DFT results

Calculations on interstitial Si near the interface of Si4O5N2 on Si(001) (4.4 Å into the amorphous Si4O5N2 from interface 1, bonded to 1 N + 1 O at charge +2, bonded to 1 H + 1 N + 1 O + 1 Si at charge 0) with TASK (remark: one site in one model; shallow levels aren't counted; the defect moves or rebonds away from this site) yield a stable charge state throughout the Si band gap of 0.00 e. With LAK ΔSCF on r2SCAN geometries, we obtain for the O atom (of those within 4 Å) whose 1s level changes most at an O vacancy holding one H (charge -1; with two electrons trapped on metals) in a-In–Ga–Zn–O with cation ratio In:Ga:Zn = 5:1:3 (remark: not checked against measurements; a learned potential made the glass; most sites may ionize in a larger cell; most sites are probably less stable than at charge +1) an O 1s XPS BE shift variability between sites (1 SD, n = 18) of 0.43 eV. Calculations on P substituting for Si at the coincidence interface of tetragonal MoSi2(110) with Ta-terminated WC-type TaN(0001) (one solute atom per 0.71 nm², matched at 4:9 surface cells, rotated by 0.1°, TaN strained by 2.8% and 2.5%) with r²SCAN (remark: not checked against measurements; an idealized interface, with no sites tried inside the TaN) yield a segregation energy at the most stable site, relative to a substitutional site in bulk MoSi2 (negative = favorable segregation) of -0.43 eV. With r²SCAN, we obtain for a Ga atom (bonded to 4 O; 3.59 Å from the defect) at an O vacancy holding one H (charge +1; as H on metal; the missing O was bonded to 3 Ga; nearest metals Ga at 1.8 Å, Ga at 2.2 Å, Ga at 2.3 Å, Ga at 3.1 Å and Ga at 3.6 Å) in amorphous-phase Ga2O3 (remark: such values missed their lab check; a learned potential made the glass) a ⁷¹Ga quadrupolar coupling constant C_Q of 19.1 MHz and a quadrupolar asymmetry of 0.73. Calculations on an ordered monolayer of the carboxylic acid C7HF5O2 (R-COOH → RCOO* + H*, R = pentafluorophenyl, H* on a surface anion) on bare anatase TiO2(101) (2.58 molecules per nm², 1 per cell) with rev-vdW-DF2 (remark: this kind of calculation missed its lab check; such changes were mostly too negative) yield a vacuum level shift ΔE_vac on coating, excluding band bending of -0.62 eV. With HSE06 on r2SCAN geometries, we obtain for an In atom (neighbours O at 2.12, 2.13, 2.18 and 2.32 Å; nearest metal Ga at 2.97 Å; 1.69 Å from the defect) with the most spin in its sphere at an O vacancy with one H 3.1 Å away (charge 0; as H on metal; the missing O was bonded to 1 In, 1 Ga and 1 Zn; the metals nearest to the vacant site are In at 1.7 Å, Zn at 2.2 Å, Zn at 3.2 Å, In at 3.4 Å and Ga at 3.4 Å) in low-density non-crystalline InGaZnO4 (mass density 4.75 g/cm³) (remark: a learned potential made the glass; this form is never the stable one in HSE06) a s-projected atomic spin population (PAW sphere) of 0.204 electrons, a l = 1 projected spin population in the atom's PAW augmentation sphere of 0.096 electrons and a net spin of d character in the atom's projector augmented-wave sphere of 0.002 electrons. Calculations on a C atom (bonded to 3 H and Si; one of 2 alike) of intact adsorbed SiH2Me2 on bare Cu(111) (coverage 1.14 per nm²) with PBEsol ΔSCF on r2SCAN+rVV10 geometries (remark: its lab check passed, but had no case like this) yield a C 1s BE (vs. E_F, one-point calibration to experiment) of 284.04 eV. With r2SCAN+rVV10, we obtain for one H2 molecule in vitreous Zr2Al2O7 (at one cell's lowest site, centred 2.08 Å from the nearest atom of the undisturbed glass, closest contact H to O 1.94 Å) (remark: not checked against measurements; a learned potential made the glass; for the intact gas, which may also react with the glass) an incorporation energy relative to the isolated gas species (negative if bound) of 0.36 eV and a zero-point vibrational energy (ZPVE) correction to the solution energy of 0.20 eV. Calculations on bond scission in CCHC* to give CHC* and a carbon adatom on Rh(211) with a pre-existing oxygen adlayer of 19.7 atoms per nm² (1.07 nm² cell) with harmonic transition-state theory on rev-vdW-DF2 (remark: this method missed its lab check on clean surfaces' barriers; the surface itself rearranges; the layer rearranges into a higher form than its reference, and a lower one may exist; may include a further rebuilding of the surface) yield a log₁₀ of the forward rate constant k_f (s⁻¹) at 200 °C of -8.4, a log₁₀ of the forward rate constant k_f (s⁻¹) at 300 °C of -4.5 and a log₁₀ of the forward rate constant k_f (s⁻¹) at 400 °C of -1.7. With r²SCAN, we obtain for a Ga atom (neighbours O at 1.85, 1.85 and 1.87 Å; H at 1.54 Å; nearest metal Ga at 3.04 Å; 1.54 Å from the defect) at an O vacancy holding one H (charge -1; as H on metal; the missing O was bonded to 1 In and 2 Ga; nearest metals Ga at 1.6 Å, Ga at 2.0 Å, In at 2.2 Å, Ga at 3.3 Å and Ga at 3.3 Å) in amorphous In-Ga-O with In:Ga = 1:5 (remark: not checked against measurements; a learned potential made the glass; metals trap two of the electrons, and in HSE06 such forms are almost never as stable as charge +1; without the cell's charged background, about 0.2 eV higher per unit of positive charge; with the core hole its sign may differ) an initial-state chemical shift of the Ga 1s binding energy from its mean in the defect-free film of -0.39 eV and a Ga 1s binding energy shift without final-state effects, relative to the same atom in the absence of the defect of -0.16 eV. With r2SCAN on r2SCAN+rVV10 geometries, we obtain for 2H-MoSe2 (P63/mmc) with I on 1% of the Se sites (3.2×10²⁰ cm⁻³) (bulk layered crystal, periodic array of neutral dopants, at the undoped r2SCAN+rVV10 lattice, no spin-orbit coupling) (remark: not checked against measurements) an energy change from undoped to doped crystal for the lowest majority-spin sublevel of the conduction band minimum of -0.085 eV, a spectral weight carried by the lowest component of the split majority-spin conduction band edge of 58 %, a doping-induced conduction band edge shift ΔE_c for the second split level from the bottom (majority spin) of -0.007 eV, a spectral weight of the second-lowest component of the split conduction band edge, spin majority of 21 %, a ΔE on doping of the third-lowest level into which the CB edge splits, majority spin of 0.052 eV and a spectral weight of the third-lowest level into which the conduction band edge splits, majority spin of 15 %. Calculations on SiH2I2* → SiH2I* + I* on Co-precovered, Si-terminated CoSi2(111) (5.4 Co/nm²) (1.12 nm² cell) with harmonic transition-state theory on RPBE//rev-vdW-DF2 (remark: the saddle has no imaginary mode on a rigid slab; the barrier may be too low, as DFT didn't follow the whole path; an earlier saddle may be higher) yield a lg(k_rev/s⁻¹) at 300 °C, site-normalised, unit coverages of -0.3 and a log10 of the reactive sticking probability at 300 °C of 0.0. Calculations on the gas-phase abstraction Si(OCH3)4 + OH → Si(OCH2)(OCH3)3 + H2O with ωB97X-D3(BJ) yield a Δ_rS(298 K, 1 bar) of 20.9 J/(mol K) and a ZPE contribution to the enthalpy of reaction of -4.2 kJ/mol. With TASK on r2SCAN geometries, we obtain for Ge (Fd-3m) with O on 0.781% of the Ge sites (3.4×10²⁰ cm⁻³) (periodic array of neutral dopants, at the undoped r2SCAN lattice, site symmetry mm2, no spin-orbit coupling, conduction band edge taken at L) (remark: not checked against measurements; another form is close in energy, and other methods may prefer it; its carriers are neither clearly free nor bound) a ΔE_CBM (doped minus undoped, host cores aligned) of 0.022 eV, a remaining spectral weight at the bottom of the conduction band of 89 % and a CBM weight on O of 0.2 %. With LAK on r2SCAN geometries, we obtain for an O atom (bonded to 3 Ga; to 1 In and 2 Ga without the defect; 3.17 Å from the defect) at an O vacancy (charge 0; the missing O was bonded to 3 Ga; nearest metals Ga at 1.4 Å, Ga at 1.6 Å, Ga at 2.3 Å, In at 3.2 Å and In at 3.7 Å) in amorphous In-Ga-O with In:Ga = 1:2 (remark: such values missed their lab check; a learned potential made the glass; includes a lasting rearrangement of the glass) a ¹⁷O quadrupolar coupling constant C_Q of 4.26 MHz. Calculations on the reaction Ni(dmap)2* → Ni(CH3N(CH3)CH2C(CH3)O)(dmap)* + H* on Ni/Si-terminated NiSi(111) precovered with 3.9 I per nm² (1.54 nm² cell, dmap: 1-dimethylamino-2-propoxide) with r2SCAN+rVV10//rev-vdW-DF2 (remark: the same calculation in rev-vdW-DF2 missed its lab check on clean surfaces' barriers; the saddle has no imaginary mode on a rigid slab; the clean surface was searched harder than the layer) yield a change in transition-state energy from the clean surface, with both energies relative to the gas of 1.19 eV.